Q: What does DFT (PBEsol) give for a neutral Y-on-Fe antisite (Y_Fe) in Ni2Fe3Y [P6/mmm, No. 191] (36-atom host supercell, chemical potentials taken from the elemental phases)?
A: The ΔEf is 1.32 eV.

Q: What does r²SCAN+rVV10 give for Se on the Ge site (Se_Ge) in orthorhombic CuGeO3 (25% Se substitution) (remark: not the ground state; doubtful)?
A: The lattice parameter a is 8.178 Å.

Q: What does PBEsol+DMFT give for Si on the Sb site (Si_Sb) (3-fold site) in kagome V3KSb5 (1 in every 15 substituted)?
A: The largest persistent d-electron local moment in the paramagnet is 0.284 Bohr magnetons and the largest equal-time local magnetic moment of any d shell is 1.910 Bohr magnetons.

Q: What does DFT (PBEsol) give for Ag4YLa5 [P4/mmm, No. 123]?
A: The lowest ω_opt(Γ) (< 0 if imaginary) is 29.17 cm^-1.

Task: estimate the MS0 result for S on the Fe site (S_Fe) in FeLa2LiO6 [R-3, No. 148] (1 in every 4 substituted) (remark: not the ground state; doubtful: it includes the strain energy of another functional's geometry).
Answer: substitution energy 0.48 eV

Task: estimate the HSE06 hybrid DFT result for the (100) surface of YFeB [P4/nmm] (3.5 Å film).
Answer: calculated band gap 0.00 eV

Task: estimate the DFT (PBEsol) result for BiSc2Y2Te3 [Cmmm, No. 65].
Answer: compression modulus 66 GPa

Task: estimate the r²SCAN+SOC result for Bi4PdRh [P4/mmm, No. 123] (remark: doubtful: it includes the strain energy of another functional's geometry).
Answer: ΔEf -0.11 eV per atom

Q: What does DFT (PBEsol) give for CuMn4GaSe8 [I-4m2]?
A: The density of states within about 0.4 eV of the Fermi energy is 0.653 states/eV per atom, the near-EF spin polarization is -4.27 % and the max. atomic spin moment ms is 3.411 Bohr magnetons.

Q: What does vdW-DF2 give for a neutral missing Mn atom (v_Mn) (site 4 of 5) in Mn3Ti [P3m1, No. 156] (supercell size: 36 atoms, chemical potential limit: Mn-rich) (remark: doubtful: it includes the strain energy of another functional's geometry)?
A: The ΔEf is 1.09 eV.

Task: estimate the r2SCAN meta-GGA result for Sn substituting for As (site 6 of 6) in GaAl3B2As6 [P3m1] (1 in 18).
Answer: lattice parameter a 3.821 Å, lattice constant c 19.03 Å, mean nearest-neighbor distance dNN of the dopant site 2.216 Å and volumetric strain based on volume per atom 1.364 %

Q: What does r2SCAN meta-GGA give for As substituting for Ge in Co4Ga3Ge [R3] (1 in 4)?
A: The density of states within about 0.4 eV of the Fermi energy is 0.605 states/eV per atom, the near-EF spin polarization is -51.81 % and the max. atomic spin moment ms is 1.006 Bohr magnetons.

Task: estimate the r²SCAN+SOC result for perovskite TiGdO3.
Answer: density of states within about 0.4 eV of the Fermi energy 0.446 states/eV per atom, max. atomic spin moment ms 6.759 Bohr magnetons and largest magnitude of the atomic orbital moment μL 0.014 Bohr magnetons

Task: estimate the AM05 result for Pd8BiP3 [Cm].
Answer: density of states within about 0.4 eV of the Fermi energy 0.362 states/eV per atom

Q: What does DD-r²SCANH give for a neutral missing Sr atom (v_Sr) in SrBaNCl [R3m, No. 160] (periodic cell with 28 atoms)?
A: The calculated HOMO-LUMO gap is 1.354 eV, the net spin magnetisation per cell is 2 Bohr magnetons and the max. atomic spin moment ms is 0.671 Bohr magnetons.

Q: What does r2SCAN meta-GGA give for TiAl4O8 [C2/m, No. 12]?
A: The lattice parameter a is 11.72 Å, the unit cell dimension b is 2.935 Å and the lattice constant c is 9.248 Å.

Task: estimate the r²SCAN+D3(BJ) result for Pb on the Ga site (Pb_Ga) in ordered In0.75Ga0.25Se [P3m1, No. 156] (1 in every 4 substituted) (remark: doubtful: the moment doesn't fit the electron count, so bands are partly filled on this k-mesh).
Answer: net spin magnetisation per cell 0.773 Bohr magnetons and max. atomic spin moment ms 0.098 Bohr magnetons

Q: What does HSE06 hybrid DFT give for Ag on the Nb site (Ag_Nb) (12-fold site) in Nb3B4 [C2/m, No. 12] (1 in every 15 substituted)?
A: The substitution energy is 5.28 eV.

Q: What does PET-OMat-S (machine-learned potential) give for NbCoNi3Ag [R3m]?
A: The Hill shear modulus is 86.35 GPa, the VRH Young's modulus is 222.8 GPa, the highest Γ-point phonon frequency of the simulation cell is 382.3 cm^-1, the energy of mixing ΔE_mix (reference states: NbCo4Ag and NbNi4Ag, both in space group F-43m) is 19.76 meV per atom, the VRH Poisson's ratio is 0.290 and the vL (polycrystal) is 5.557 km s⁻¹.

Task: estimate the DFT (PBEsol) result for Pb3AgLa5 [P63/mcm, No. 193].
Answer: density of states within about 0.4 eV of the Fermi energy 1.034 states/eV per atom, Hill shear modulus 23.24 GPa, VRH Young's modulus 60.50 GPa, stiffness matrix element C11 95.69 GPa, stiffness matrix element C12 46.89 GPa and stiffness matrix element C13 31.35 GPa

Q: What does DFT (PBEsol) give for ZrPd6Bi [P4/mmm]?
A: The density of states within about 0.4 eV of the Fermi energy is 0.421 states/eV per atom.

Task: estimate the r2SCAN meta-GGA result for K on the La site (K_La) in Co2LaBP [I4mm, No. 107] (1 in every 5 substituted).
Answer: substitution energy 2.44 eV

Task: estimate the BLYP result for Bi on the W site (Bi_W) in Mo4WNb3 [P4/mmm, No. 123] (1 in every 4 substituted) (remark: doubtful: it includes the strain energy of another functional's geometry).
Answer: substitution energy 3.36 eV

Q: What does SevenNet-0 (machine-learned potential) give for Sn on the P site (Sn_P) (site 2 of 2) in Ga6P5As [P31m, No. 157] (1 in every 15 substituted)?
A: The substitution energy is 1.27 eV.

Q: What does HSE06 hybrid DFT give for P substituting for N (next to 2 Al and 2 Sc) in Sc5Al3N8 [P-4] (1 in 16)?
A: The calculated largest eigenvalue gap in the neighborhood of the Fermi level is 2.965 eV and the calculated HOMO-LUMO gap is 2.965 eV.

Task: estimate the r2SCAN meta-GGA result for Ir on the Co site (Ir_Co) in Al4AgNiCo2 [C2/m, No. 12] (1 in every 8 substituted).
Answer: substitution energy -1.02 eV

Task: estimate the DFT-LDA result for ordered ScTe0.5Se0.5 [P-6m2, No. 187].
Answer: density of states within about 0.4 eV of the Fermi energy 0.781 states/eV per atom

Q: What does DFT (PBEsol) give for NbTa11Se48I4 [P2, No. 3] (remark: doubtful: the cells may differ in a second way, such as a distortion that only some of them made, so their differences needn't come from the stated change)?
A: The energy of mixing ΔE_mix (reference states: Nb3Se12I and Ta3Se12I, both in space group P4/mnc) is -1.52 meV per atom.

Task: estimate the r2SCAN meta-GGA result for Ni on the Hf site (Ni_Hf) in Hf2Si [I4/mcm, No. 140] (25% Ni substitution).
Answer: density of states within about 0.4 eV of the Fermi energy 0.667 states/eV per atom

Q: What does PET-OMAD-S (machine-learned potential) give for MgCd3Ta4Cu16 [P-43m]?
A: The Hill shear modulus is 53.75 GPa, the VRH Young's modulus is 143.6 GPa, the highest Γ-point phonon frequency of the simulation cell is 346.1 cm^-1, the energy of mixing ΔE_mix (reference states: MgTaCu4 and CdTaCu4, both in space group F-43m) is -1.933 meV per atom, the VRH Poisson's ratio is 0.336 and the vL (polycrystal) is 4.480 km s⁻¹.

Task: estimate the HSEsol result for CuMg4O5 (110) [I4/mmm, No. 139] (8.4 Å thick film).
Answer: max. atomic spin moment ms 0.756 Bohr magnetons

Task: estimate the r²SCAN+D4 result for a neutral missing Ba atom (v_Ba) in Ag2Ba2AsSb [P-6m2, No. 187] (24-atom host supercell, chemical potentials taken from the elemental phases) (remark: doubtful).
Answer: ΔEf 4.33 eV